Relaxed structures from a DFT study of these cases:
- an O vacancy with added NH near the interface of Al2O3 on Al0.25Ga0.75N(0001)
- an O vacancy near the interface of Al2O3 on Al0.25Ga0.75N(0001)

They can include metastable forms and reference structures, such as a clean host or a free molecule. Learned potentials proposed many of the starting structures, and made any amorphous part.

A periodic cell (Al71Ga56H5N76O78, charge +2), relaxed in r2SCAN:
286
Lattice="11.4785 0 0 -0.4415 11.47 0 -0.3357 -0.4538 23.5157" pbc="T T T"
N 3.474 0.887 0.019
N 5.566 3.177 0.075
N 2.514 4 0.121
N 10.929 4.795 0.11
N 7.826 5.495 0.084
N 0.784 10.092 0.065
N 0.337 1.684 0.199
N 8.702 2.402 0.163
N 4.695 6.293 0.206
N 6.905 8.593 0.189
N 6.518 0.164 0.32
N 1.718 7.082 0.276
N 10.023 7.844 0.331
N 3.931 9.331 0.254
N 9.096 10.923 0.335
Al 5.155 1.451 0.732
Ga 2.164 2.177 0.719
Ga 10.457 3.008 0.746
Ga 7.331 3.723 0.693
Ga 4.298 4.474 0.76
Ga 1.199 5.258 0.795
Ga 9.553 6.004 0.807
Ga 6.52 6.77 0.779
Al 3.468 7.579 0.84
Ga 0.337 8.356 0.848
Ga 2.547 10.624 0.755
Ga 10.938 11.339 0.804
Al 8.263 0.718 0.883
Ga 8.648 9.095 0.898
Al 5.647 9.838 0.857
N 5.156 1.387 2.681
N 2.136 2.164 2.699
N 10.499 2.966 2.708
N 7.384 3.723 2.703
N 4.302 4.487 2.725
N 6.512 6.795 2.74
N 3.385 7.556 2.732
N 5.647 9.887 2.748
N 2.538 10.664 2.721
N 8.226 0.679 2.766
N 1.225 5.301 2.752
N 9.601 6.011 2.769
N 0.38 8.304 2.794
N 8.712 9.087 2.82
N 10.935 11.369 2.751
Al 6.488 0.178 3.342
Al 3.426 0.926 3.336
Ga 5.618 3.183 3.316
Ga 2.529 3.967 3.335
Ga 4.738 6.281 3.346
Ga 3.856 9.362 3.344
Ga 0.353 1.693 3.353
Ga 8.723 2.468 3.357
Ga 10.94 4.741 3.378
Ga 7.821 5.5 3.356
Al 1.67 7.041 3.371
Ga 10.06 7.807 3.379
Ga 6.939 8.579 3.403
Ga 0.797 10.113 3.394
Ga 9.153 10.889 3.391
N 6.512 0.171 5.245
N 3.395 0.89 5.254
N 0.304 1.714 5.313
N 8.775 2.466 5.318
N 5.636 3.205 5.277
N 2.535 3.969 5.289
N 10.922 4.697 5.341
N 7.806 5.535 5.314
N 4.785 6.306 5.305
N 1.655 7.028 5.271
N 10.027 7.831 5.335
N 3.832 9.381 5.298
N 0.817 10.119 5.343
N 9.164 10.832 5.347
N 6.981 8.556 5.357
Ga 8.275 0.671 5.925
Ga 5.164 1.42 5.901
Ga 2.09 2.184 5.945
Ga 7.405 3.723 5.913
Ga 4.308 4.5 5.883
Ga 1.215 5.25 5.949
Ga 9.6 6.021 5.916
Al 6.519 6.803 5.903
Ga 3.417 7.578 5.908
Ga 0.339 8.323 5.937
Al 8.725 9.082 5.928
Ga 5.622 9.862 5.913
Al 2.542 10.626 5.926
Ga 11.381 -0.088 5.96
Al 10.497 2.949 5.95
N 4.268 4.48 7.822
N 6.533 6.794 7.794
N 8.755 9.084 7.831
N 2.566 10.595 7.827
N -0.057 -0.064 7.921
N 8.285 0.689 7.887
N 5.16 1.431 7.853
N 2.058 2.216 7.921
N 10.497 2.892 7.862
N 7.438 3.681 7.866
N 1.251 5.215 7.921
N 9.622 6 7.859
N 3.43 7.613 7.858
N 0.349 8.305 7.886
N 5.587 9.861 7.867
Ga 5.625 3.221 8.437
Ga 4.749 6.283 8.401
Ga 6.964 8.604 8.442
Ga 6.5 0.181 8.501
Ga 3.393 0.91 8.514
Al 0.334 1.678 8.546
Al 8.751 2.433 8.463
Al 2.571 3.955 8.48
Ga 10.911 4.705 8.508
Ga 7.843 5.503 8.453
Ga 1.68 7.039 8.506
Ga 10.062 7.78 8.509
Al 3.854 9.365 8.473
Ga 0.811 10.084 8.541
Ga 9.198 10.874 8.499
N 4.768 6.266 10.313
N 8.779 2.442 10.352
N 5.605 3.259 10.372
N 2.656 3.971 10.389
N 7.83 5.509 10.392
N 6.949 8.687 10.382
N 3.858 9.4 10.37
N 9.225 10.868 10.449
N 6.462 0.193 10.47
N 3.366 0.88 10.482
N 0.307 1.672 10.493
N 10.882 4.681 10.473
N 1.698 7.018 10.476
N 10.071 7.742 10.455
N 0.855 10.033 10.505
Ga 7.406 3.698 10.911
Ga 1.239 5.191 10.897
Ga 6.513 6.853 10.926
Ga 5.117 1.507 11.034
Al 4.385 4.554 10.985
Ga 3.498 7.587 10.982
Ga 8.76 9.094 11.006
Al 5.596 9.892 10.991
Ga 8.279 0.666 11.053
Ga 2.085 2.222 11.074
Al 10.463 2.917 11.053
Al 2.557 10.591 11.121
Ga -0.049 -0.185 11.192
Ga 9.55 5.991 11.18
Ga 0.347 8.249 11.155
H 8.329 0.624 12.599
O 7.338 3.37 12.748
O 4.747 4.761 12.746
O 1.171 4.998 12.726
O 5.356 9.854 12.732
O 4.725 2.023 12.849
N 6.624 7.133 12.763
O 3.845 7.449 12.789
O 9.098 8.972 12.822
O 10.407 2.976 12.874
O 2.611 10.777 12.913
O 1.863 2.427 12.989
O 9.078 6.091 13.014
O -0.225 10.743 12.991
O 0.245 7.883 13.051
H 6.529 6.203 13.163
Al 5.685 3.371 13.628
Al 8.239 7.656 13.601
Al 0.51 3.573 13.684
Al 5.309 8.264 13.723
Al 8.764 2.853 13.751
Al 3.955 5.999 13.823
Al 0.831 6.377 13.793
Al 4.185 10.705 13.827
Al 3.307 2.175 13.992
Al 10.61 9.219 13.959
Al 1.154 11.175 14.202
O 8.68 1.262 14.586
O -0.351 5.334 14.609
O 2.389 6.17 14.68
O 5.541 0.385 14.807
O 4.133 3.564 14.831
Al 9.349 5.681 14.823
O 6.969 8.566 14.764
O 5.095 6.746 14.928
O 4.238 9.284 14.872
O 3.083 0.705 15.003
O 9.607 7.589 14.992
O 0.43 0.801 15.071
O 6.684 2.903 15.079
O 9.028 3.933 15.067
O 0.746 9.658 15.122
O 9.476 10.188 15.119
Al 10.158 0.444 15.261
Al 7.039 1.075 15.433
O 0.871 3.35 15.415
O 7.52 5.843 15.501
Al 8.001 9.549 15.86
Al 6.519 7.234 16.025
Al 7.489 4.131 16.181
Al -0.107 4.734 16.347
Al 4.502 0.755 16.35
Al 2.337 6.362 16.448
O 7.274 11.024 16.418
Al 0.542 1.929 16.56
Al 4.331 3.876 16.58
Al 4.02 9.031 16.569
O 2.501 8.11 16.744
O 10.285 1.293 16.777
O 9.738 5.684 16.811
Al 0.981 9.13 16.781
O 0.719 6.151 16.901
Al 9.651 7.468 16.922
O 6.137 1.341 17.029
O 7.985 8.159 16.983
O 3.803 2.276 17.115
O 5.917 4.434 17.21
O 5.303 7.942 17.223
O 3.251 5.119 17.302
O 10.796 8.789 17.302
O 3.938 10.666 17.297
O -0.217 3.41 17.561
O 8.469 3.708 17.674
Al 7.146 0.3 17.939
O 1.507 1.333 18.002
Al 9.592 2.389 17.96
O 1.556 9.818 18.371
Al 9.064 5.249 18.562
O 8.462 1.121 18.67
Al 3.226 2.228 18.781
O 9.713 7.105 18.858
Al 5.054 7.584 18.948
Al 5.873 4.554 19.026
Al 10.265 9.225 18.975
Al 1.505 -0.078 19.113
O 5.884 10.713 19.091
O 2.09 3.592 19.223
Al 2.909 5.224 19.25
O 8.665 10.026 19.213
Al 4.068 10.576 19.217
O -0.649 10.936 19.186
Al 0.262 3.36 19.345
O 4.636 5.919 19.312
O 3.73 8.734 19.265
O 1.672 6.566 19.365
O 3.385 0.537 19.479
O 10.539 2.063 19.489
O 4.778 3.192 19.512
O 10.621 4.837 19.517
Al 1.93 8.371 19.527
Al 9.825 0.397 19.573
O 7.503 5.126 19.573
Al -0.195 6.577 19.695
Al 7.089 9.609 19.726
O 6.484 8.012 19.808
O 0.099 8.435 19.953
O 1.565 -0.338 21.027
O 0.523 3.518 21.228
O 3.022 5.04 21.179
O 3.969 10.534 21.195
O 9.266 0.531 21.302
O 6.669 1.977 21.257
O 2.028 8.59 21.349
O 3.398 2.212 21.444
Al 5.186 2.862 21.361
O 5.768 4.668 21.438
Al 3.169 0.38 21.546
O 8.898 3.764 21.476
Al 7.562 5.047 21.498
O 10.8 6.293 21.463
O 7.21 9.677 21.5
O 7.996 6.836 21.613
O 4.804 7.559 21.601
O 9.999 9.198 21.627
Al 0.453 9.52 21.625
Al 2.216 3.556 21.747
Al 10.565 4.467 21.691
Al 6.604 7.992 21.749
Al 8.306 2.036 21.773
Al 4.447 5.815 21.847
Al 3.652 8.925 21.9
Al 9.608 7.46 22.014
Al 8.723 10.395 22.028
H -0.006 1.211 22.692
H 6.209 -0.305 22.809
H 1.344 6.655 22.77

A periodic cell (Al71Ga56H5N76O78, charge +3, net moment 1 μB), relaxed in r2SCAN:
286
Lattice="11.4785 0 0 -0.4415 11.47 0 -0.3357 -0.4538 23.5157" pbc="T T T"
N 3.487 0.891 0.025
N 2.52 4 0.126
N 10.925 4.787 0.105
N 7.825 5.491 0.076
N 0.785 10.09 0.061
N 0.351 1.678 0.202
N 8.71 2.394 0.178
N 4.692 6.291 0.211
N 6.905 8.58 0.188
N 6.524 0.143 0.338
N 1.716 7.079 0.275
N 10.021 7.845 0.323
N 3.933 9.329 0.251
N 9.099 10.921 0.34
N 5.595 3.161 0.468
Ga 2.17 2.175 0.739
Al 5.145 1.357 0.819
Ga 10.475 2.998 0.754
Ga 7.428 3.742 0.774
Ga 4.254 4.518 0.829
Ga 1.191 5.256 0.8
Ga 9.56 6.008 0.809
Ga 6.525 6.762 0.793
Al 3.463 7.581 0.848
Ga 0.335 8.351 0.849
Ga 2.542 10.615 0.759
Ga 10.942 11.335 0.812
Al 8.269 0.708 0.903
Ga 8.649 9.09 0.904
Al 5.652 9.815 0.869
N 5.155 1.357 2.732
N 2.142 2.159 2.71
N 10.505 2.959 2.71
N 7.402 3.719 2.747
N 6.51 6.785 2.748
N 3.384 7.551 2.737
N 2.537 10.658 2.724
N 8.227 0.669 2.78
N 4.295 4.487 2.77
N 1.223 5.294 2.755
N 9.6 6.006 2.767
N 0.379 8.298 2.792
N 8.71 9.079 2.822
N 5.648 9.874 2.757
N 10.936 11.362 2.756
Ga 5.625 3.176 3.34
Al 6.499 0.154 3.373
Al 3.416 0.912 3.365
Ga 0.354 1.685 3.361
Ga 8.739 2.451 3.381
Ga 2.518 3.963 3.361
Ga 10.937 4.736 3.384
Ga 7.826 5.505 3.385
Ga 4.739 6.287 3.374
Al 1.667 7.035 3.376
Ga 10.059 7.8 3.386
Ga 6.941 8.567 3.415
Ga 3.854 9.355 3.356
Ga 0.795 10.103 3.4
Ga 9.156 10.877 3.401
N 6.515 0.156 5.266
N 3.391 0.88 5.273
N 0.304 1.705 5.319
N 8.78 2.454 5.332
N 5.636 3.193 5.291
N 2.53 3.961 5.306
N 10.922 4.69 5.344
N 7.806 5.531 5.332
N 4.786 6.302 5.326
N 1.655 7.021 5.276
N 10.026 7.825 5.34
N 3.832 9.374 5.308
N 0.817 10.11 5.347
N 6.981 8.546 5.367
N 9.164 10.82 5.356
Ga 8.277 0.661 5.937
Ga 5.164 1.409 5.912
Ga 7.407 3.713 5.918
Ga 4.308 4.49 5.892
Ga 9.605 6.014 5.923
Al 6.521 6.796 5.923
Ga 3.414 7.571 5.921
Ga 0.338 8.313 5.941
Al 8.722 9.071 5.941
Ga 5.623 9.847 5.93
Al 2.54 10.615 5.937
Ga 11.38 -0.097 5.963
Ga 2.086 2.176 5.956
Al 10.5 2.943 5.958
Ga 1.213 5.245 5.958
N 4.267 4.468 7.829
N 6.533 6.788 7.812
N 8.744 9.075 7.846
N 2.564 10.585 7.835
N -0.061 -0.072 7.924
N 8.284 0.679 7.896
N 5.16 1.417 7.861
N 2.056 2.208 7.928
N 10.499 2.886 7.867
N 7.439 3.668 7.869
N 1.253 5.21 7.931
N 9.627 5.994 7.862
N 3.428 7.606 7.871
N 0.347 8.296 7.89
N 5.588 9.848 7.883
Ga 5.627 3.21 8.433
Ga 7.85 5.489 8.439
Ga 4.747 6.272 8.395
Ga 6.501 0.168 8.508
Ga 3.392 0.901 8.512
Al 0.332 1.669 8.545
Al 8.753 2.424 8.462
Al 2.571 3.947 8.481
Ga 10.915 4.699 8.507
Ga 1.679 7.034 8.512
Ga 10.061 7.773 8.507
Ga 6.958 8.594 8.469
Al 3.853 9.358 8.479
Ga 0.805 10.074 8.538
Ga 9.195 10.864 8.5
N 4.759 6.25 10.312
N 8.783 2.429 10.354
N 5.607 3.244 10.371
N 2.654 3.958 10.392
N 7.839 5.489 10.379
N 6.93 8.658 10.432
N 3.857 9.397 10.376
N 6.464 0.175 10.481
N 3.365 0.87 10.48
N 0.304 1.661 10.492
N 10.888 4.676 10.478
N 1.703 7.014 10.491
N 10.067 7.739 10.454
N 0.843 10.026 10.5
N 9.218 10.856 10.451
Ga 7.409 3.681 10.895
Ga 1.245 5.184 10.896
Ga 6.505 6.805 10.885
Ga 5.117 1.491 11.019
Al 10.467 2.91 11.043
Al 4.383 4.535 10.97
Ga 3.506 7.583 10.961
Ga 8.757 9.083 11.006
Al 5.582 9.886 11.022
Ga 8.28 0.657 11.051
Ga 2.083 2.209 11.062
Ga 9.553 5.986 11.141
Ga 0.345 8.243 11.146
Al 2.544 10.58 11.103
Ga -0.056 -0.192 11.181
H 8.339 0.618 12.6
O 7.347 3.37 12.74
O 4.769 4.756 12.73
O 1.194 4.997 12.73
O 4.732 1.996 12.846
N 6.765 6.924 12.76
O 3.974 7.463 12.762
O 9.09 8.984 12.826
O 5.315 9.884 12.771
O 10.416 2.976 12.866
O 2.567 10.755 12.889
O 1.861 2.414 12.985
O 9.043 6.119 12.997
O 0.239 7.886 13.049
O -0.248 10.753 12.991
H 6.616 6.027 13.21
Al 5.694 3.353 13.604
Al 8.778 2.853 13.73
Al 0.52 3.569 13.663
Al 8.269 7.693 13.653
Al 3.988 6.003 13.795
Al 0.839 6.383 13.782
Al 5.219 8.369 13.814
Al 10.617 9.23 13.949
Al 4.112 10.793 13.854
Al 3.31 2.175 13.971
Al 1.145 11.163 14.173
O 8.696 1.272 14.582
O -0.362 5.349 14.583
O 2.421 6.216 14.648
O 6.95 8.589 14.72
O 5.581 0.394 14.819
O 4.126 3.58 14.793
Al 9.348 5.69 14.826
O 3.146 0.65 14.935
O 5.129 6.797 14.88
O 4.167 9.354 14.913
O 9.028 3.942 15.047
O 9.609 7.6 14.992
O 0.453 0.801 15.075
O 6.682 2.909 15.068
O 0.733 9.656 15.114
O 9.471 10.195 15.116
Al 10.172 0.448 15.247
Al 7.064 1.098 15.436
O 0.864 3.362 15.401
O 7.531 5.867 15.467
Al 7.99 9.574 15.85
Al 6.526 7.246 16.019
Al 7.5 4.145 16.142
Al 4.548 0.759 16.337
Al -0.109 4.746 16.327
Al 2.335 6.383 16.423
O 7.276 11.041 16.426
Al 0.525 1.944 16.541
Al 4.325 3.888 16.535
Al 3.992 9.066 16.615
O 10.282 1.303 16.766
O 9.733 5.695 16.799
O 2.486 8.125 16.759
Al 0.961 9.142 16.779
O 0.714 6.173 16.854
Al 9.648 7.482 16.926
O 6.153 1.373 17.039
O 3.782 2.274 17.021
O 7.969 8.166 16.95
O 5.914 4.504 17.111
O 5.295 7.961 17.203
O 3.243 5.122 17.266
O 10.777 8.812 17.309
O 3.94 10.707 17.321
O -0.216 3.422 17.55
O 8.457 3.72 17.654
Al 7.153 0.318 17.945
O 1.511 1.323 17.976
Al 9.59 2.404 17.953
O 1.546 9.839 18.368
Al 3.102 2.194 18.633
Al 9.057 5.259 18.552
O 8.458 1.152 18.68
O 9.702 7.111 18.849
Al 5.882 4.639 18.899
Al 5.053 7.616 18.938
Al 10.254 9.242 18.989
Al 1.495 -0.076 19.134
O 5.884 10.747 19.107
O 2.086 3.59 19.184
Al 2.909 5.23 19.219
O 3.726 8.762 19.239
O 8.652 10.047 19.199
Al 4.068 10.61 19.232
O -0.656 10.95 19.216
O 4.791 3.247 19.319
Al 0.253 3.386 19.343
O 4.636 5.945 19.262
O 1.665 6.568 19.343
O 3.384 0.592 19.486
O 10.551 2.073 19.478
O 10.609 4.845 19.504
Al 1.927 8.377 19.514
Al 9.815 0.419 19.585
O 7.48 5.138 19.552
Al -0.204 6.585 19.696
Al 7.083 9.633 19.739
O 6.481 8.034 19.799
O 0.097 8.439 19.946
O 1.587 -0.315 21.036
Al 5.176 2.896 21.015
O 3.034 5.041 21.141
O 0.546 3.541 21.218
O 3.97 10.543 21.185
O 9.226 0.542 21.302
O 2.033 8.601 21.333
O 6.588 1.994 21.365
O 5.735 4.62 21.444
O 3.515 2.267 21.484
O 8.878 3.751 21.463
Al 7.541 5.034 21.509
O 10.787 6.289 21.456
O 7.207 9.679 21.509
Al 3.201 0.407 21.56
O 7.983 6.826 21.603
O 4.8 7.548 21.588
O 9.992 9.203 21.613
Al 0.458 9.53 21.628
Al 10.558 4.459 21.698
Al 8.266 2.038 21.804
Al 2.241 3.572 21.761
Al 6.601 7.991 21.752
Al 4.441 5.805 21.86
Al 3.653 8.926 21.899
Al 9.596 7.46 22.009
Al 8.719 10.4 22.037
H 0.013 1.203 22.695
H 6.2 -0.313 22.827
H 1.342 6.651 22.77

A periodic cell (Al71Ga56H5N76O78, charge +4), relaxed in r2SCAN:
286
Lattice="11.4785 0 0 -0.4415 11.47 0 -0.3357 -0.4538 23.5157" pbc="T T T"
N 3.488 0.89 0.025
N 2.528 3.996 0.13
N 10.93 4.787 0.104
N 7.83 5.491 0.111
N 0.787 10.09 0.061
N 0.351 1.679 0.199
N 8.71 2.395 0.181
N 4.698 6.284 0.225
N 6.911 8.579 0.196
N 3.936 9.328 0.25
N 6.526 0.144 0.336
N 1.721 7.077 0.276
N 10.025 7.842 0.327
N 9.102 10.918 0.337
N 5.601 3.162 0.448
Ga 2.173 2.172 0.731
Ga 10.478 3 0.746
Ga 7.405 3.728 0.747
Al 5.153 1.374 0.797
Ga 4.277 4.495 0.816
Ga 1.198 5.254 0.793
Ga 9.572 6.007 0.808
Ga 6.526 6.764 0.794
Al 3.466 7.582 0.845
Ga 0.34 8.352 0.843
Ga 2.547 10.614 0.752
Ga 10.944 11.333 0.803
Al 8.271 0.704 0.894
Ga 8.655 9.09 0.9
Al 5.652 9.818 0.864
N 5.156 1.365 2.729
N 2.14 2.163 2.707
N 10.505 2.964 2.708
N 3.384 7.556 2.738
N 2.537 10.661 2.721
N 8.23 0.674 2.775
N 7.395 3.724 2.755
N 4.296 4.487 2.784
N 1.222 5.297 2.753
N 9.602 6.012 2.771
N 6.509 6.793 2.758
N 0.379 8.303 2.791
N 8.713 9.084 2.823
N 5.648 9.88 2.755
N 10.938 11.366 2.751
Ga 5.62 3.173 3.337
Ga 3.853 9.361 3.349
Al 6.503 0.158 3.362
Al 3.414 0.915 3.356
Ga 0.356 1.686 3.356
Ga 8.747 2.448 3.368
Ga 2.511 3.965 3.353
Ga 10.939 4.74 3.38
Ga 7.83 5.514 3.374
Ga 4.734 6.294 3.367
Al 1.667 7.039 3.372
Ga 10.063 7.807 3.381
Ga 6.942 8.58 3.411
Ga 0.797 10.107 3.393
Ga 9.161 10.882 3.394
N 6.512 0.167 5.259
N 3.39 0.889 5.268
N 0.302 1.714 5.314
N 8.774 2.467 5.324
N 5.634 3.204 5.293
N 2.53 3.97 5.304
N 10.918 4.7 5.343
N 7.804 5.536 5.328
N 4.782 6.307 5.322
N 1.651 7.03 5.273
N 10.025 7.833 5.337
N 3.828 9.382 5.303
N 0.813 10.119 5.343
N 9.163 10.833 5.349
N 6.979 8.558 5.364
Ga 8.275 0.668 5.929
Ga 5.159 1.414 5.908
Ga 7.404 3.723 5.92
Ga 4.304 4.498 5.892
Ga 9.605 6.025 5.92
Al 6.518 6.808 5.911
Ga 3.41 7.58 5.914
Ga 0.337 8.324 5.938
Al 8.723 9.084 5.932
Ga 5.617 9.857 5.921
Al 2.536 10.623 5.933
Ga 11.379 -0.088 5.96
Ga 2.084 2.182 5.953
Al 10.5 2.953 5.954
Ga 1.21 5.254 5.955
N 4.264 4.481 7.828
N 6.531 6.796 7.801
N 8.751 9.086 7.837
N 2.562 10.595 7.83
N -0.061 -0.063 7.921
N 8.283 0.69 7.889
N 5.157 1.429 7.856
N 2.054 2.217 7.923
N 10.495 2.894 7.863
N 7.437 3.682 7.87
N 1.247 5.218 7.925
N 9.618 6.004 7.862
N 3.425 7.614 7.862
N 0.345 8.307 7.887
N 5.585 9.861 7.873
Ga 5.623 3.22 8.436
Ga 4.744 6.284 8.4
Ga 6.499 0.181 8.502
Ga 3.389 0.91 8.515
Al 0.332 1.678 8.548
Al 8.751 2.434 8.462
Al 2.566 3.956 8.482
Ga 10.909 4.706 8.509
Ga 7.841 5.504 8.454
Ga 1.676 7.041 8.51
Ga 10.061 7.784 8.512
Ga 6.961 8.605 8.45
Al 3.849 9.366 8.477
Ga 0.806 10.085 8.543
Ga 9.198 10.875 8.499
N 4.766 6.267 10.309
N 8.778 2.437 10.352
N 5.604 3.257 10.366
N 2.652 3.971 10.389
N 7.828 5.509 10.392
N 6.945 8.684 10.391
N 3.855 9.4 10.37
N 6.461 0.193 10.472
N 3.363 0.881 10.479
N 0.304 1.671 10.491
N 10.879 4.684 10.473
N 1.698 7.021 10.478
N 10.072 7.746 10.455
N 0.849 10.033 10.502
N 9.225 10.868 10.451
Ga 7.403 3.697 10.904
Ga 1.239 5.193 10.899
Ga 6.506 6.852 10.927
Ga 8.274 0.667 11.046
Ga 5.111 1.506 11.031
Al 4.382 4.551 10.98
Ga 3.497 7.593 10.982
Ga 8.755 9.096 11.013
Al 5.591 9.892 10.997
Ga 2.082 2.222 11.073
Al 10.464 2.917 11.052
Al 2.552 10.591 11.116
Ga -0.051 -0.182 11.197
Ga 9.551 5.998 11.176
Ga 0.347 8.255 11.161
H 8.339 0.594 12.6
O 7.347 3.371 12.736
O 4.768 4.765 12.729
O 1.182 5.001 12.726
O 5.35 9.849 12.735
O 4.729 2.019 12.84
N 6.635 7.099 12.768
O 3.871 7.44 12.783
O 9.091 8.973 12.823
O 10.411 2.981 12.867
O 2.599 10.76 12.9
O 1.861 2.425 12.984
O 9.075 6.107 13.007
O 0.245 7.885 13.047
O -0.233 10.742 12.991
H 6.545 6.17 13.169
Al 5.691 3.37 13.609
Al 8.239 7.668 13.624
Al 8.772 2.858 13.739
Al 0.516 3.573 13.675
Al 5.301 8.276 13.738
Al 3.966 5.982 13.82
Al 0.843 6.384 13.789
Al 4.168 10.71 13.825
Al 3.309 2.174 13.978
Al 10.611 9.213 13.967
Al 1.153 11.167 14.195
O 8.684 1.258 14.556
O -0.346 5.348 14.603
O 2.4 6.183 14.677
O 5.555 0.378 14.793
O 4.128 3.587 14.794
Al 9.36 5.692 14.821
O 6.966 8.575 14.758
O 5.109 6.748 14.916
O 4.224 9.287 14.873
O 3.1 0.682 14.969
O 9.62 7.601 14.988
O 0.431 0.797 15.071
O 6.692 2.903 15.06
O 9.041 3.938 15.055
O 0.741 9.654 15.122
O 9.472 10.187 15.118
Al 10.157 0.441 15.248
Al 7.046 1.079 15.42
O 0.861 3.352 15.408
O 7.541 5.863 15.461
Al 7.997 9.557 15.863
Al 6.527 7.236 16.023
Al 7.505 4.143 16.14
Al 4.518 0.744 16.32
Al -0.108 4.733 16.341
Al 2.334 6.369 16.446
O 7.281 11.038 16.416
Al 0.517 1.932 16.541
Al 4.327 3.885 16.538
Al 4.012 9.037 16.571
O 10.265 1.3 16.765
O 9.738 5.689 16.804
O 2.494 8.115 16.757
Al 0.976 9.141 16.787
O 0.717 6.147 16.901
Al 9.656 7.476 16.923
O 6.134 1.35 17.017
O 3.786 2.273 17.031
O 7.985 8.157 16.976
O 5.919 4.493 17.113
O 5.303 7.949 17.213
O 3.248 5.112 17.289
O 10.792 8.799 17.313
O 3.932 10.676 17.294
O -0.22 3.409 17.56
O 8.456 3.719 17.66
Al 7.142 0.31 17.932
O 1.505 1.318 17.98
Al 9.58 2.396 17.958
O 1.557 9.83 18.38
Al 3.102 2.183 18.636
Al 9.066 5.256 18.552
O 8.445 1.141 18.682
Al 5.886 4.622 18.896
O 9.711 7.098 18.859
Al 5.055 7.603 18.941
Al 10.258 9.23 18.988
Al 1.494 -0.085 19.134
O 5.878 10.731 19.093
O 2.09 3.576 19.206
Al 2.916 5.218 19.228
O 8.655 10.038 19.216
Al 4.06 10.59 19.21
O -0.657 10.941 19.212
O 4.806 3.237 19.343
Al 0.253 3.366 19.348
O 4.646 5.931 19.282
O 3.73 8.744 19.265
O 1.674 6.558 19.36
O 3.385 0.578 19.479
O 10.539 2.062 19.485
O 10.61 4.83 19.526
Al 1.931 8.367 19.523
Al 9.809 0.404 19.579
O 7.483 5.13 19.555
Al -0.194 6.576 19.698
Al 7.078 9.624 19.735
O 6.482 8.021 19.81
O 0.1 8.433 19.953
O 1.585 -0.321 21.037
Al 5.178 2.888 21.045
O 0.544 3.52 21.229
O 3.041 5.03 21.155
O 3.974 10.539 21.186
O 9.231 0.535 21.306
O 2.031 8.592 21.345
O 6.598 1.978 21.369
Al 3.203 0.395 21.549
O 3.511 2.252 21.483
O 8.877 3.75 21.472
O 5.749 4.614 21.47
Al 7.546 5.028 21.474
O 10.796 6.286 21.463
O 7.203 9.671 21.512
O 7.984 6.809 21.619
O 4.804 7.539 21.607
O 9.993 9.193 21.621
Al 0.459 9.523 21.623
Al 10.563 4.457 21.683
Al 6.601 7.983 21.747
Al 8.28 2.03 21.797
Al 2.243 3.559 21.754
Al 4.448 5.798 21.863
Al 3.656 8.922 21.89
Al 9.602 7.453 22.008
Al 8.719 10.39 22.029
H 0.015 1.205 22.692
H 6.201 -0.314 22.824
H 1.348 6.652 22.77
